r²SCAN predicts that PdNa2F4 (P21/c) has a theoretical direct gap E_g^dir of 1.79 eV.